DFT results

Crystal & Case & Method & Remark & Mean length of the stretching bonds [Å] \\
\hline
amorphous SiO$_{2}$ surface model (OH coverage = 4.1 nm⁻²) & band of the Si-O stretch of OH bonded to Hf and Si (one mode per cell) at the reacting site before the step O-H* + O-HfCl3* → (O)2HfCl2* + HCl (earlier: HfCl4 binds at O-H and loses Cl as HCl), 1.5 nm² cell & PBEsol & one small patch, and a learned potential made the glass & 1.688 \\